Calculations on an In atom (with a share of the trapped electrons; neighbours O at 2.15, 2.17, 2.19 and 2.58 Å; nearest metal Ga at 2.65 Å; 1.97 Å from the defect) at an O vacancy holding one H (charge -1; as H on metal; the missing O was bonded to 2 In and 1 Ga; nearest metals Ga at 1.9 Å, In at 2.0 Å, In at 2.2 Å, Zn at 3.3 Å and Zn at 3.4 Å) in low-density non-crystalline InGaZnO4 (mass density 4.75 g/cm³) with DFT-r2SCAN (remark: a learned potential made the glass; the structure isn't a minimum in HSE06; metals trap two of the electrons, and in HSE06 such forms are almost never as stable as charge +1) yield a gain of s electrons in the atom's sphere (relative to the same atom without the defect) of 0.16.